First-principles data

Within PBEsol, NaLiFe2F6 (space group Amm2) (+2% uniaxial strain along [001]) is found to have a lattice parameter a of 7.385 Å, a lattice parameter b of 2.804 Å, a unit-cell edge length c of 10.38 Å, a ρ_calc of 3.949 g cm⁻³, an average distance from each atom to its closest neighbor of 2.074 Å and a shortest Fe–neighbor distance in the first coordination shell of 2.043 Å.
Pb2ZrTiO6 (space group Pmm2) was studied in PBEsol, where its lattice parameter a equals 4.012 Å, its lattice parameter b equals 7.941 Å, its unit-cell edge length c equals 4.264 Å, its ρ_calc equals 7.940 g cm⁻³, its average distance from each atom to its closest neighbor equals 2.036 Å and its closest interatomic contact involving lead equals 2.475 Å.